PBEsol predicts that Mg$_{2}$CoCu$_{3}$O$_{6}$ (#6) (remark: doubtful: the cell and its end members may not have kept one structure) has an excess enthalpy over a mechanical mixture of Pmmn MgCu$_{2}$O$_{3}$ and Pmmn MgCo$_{2}$O$_{3}$ of 2.977 meV/atom.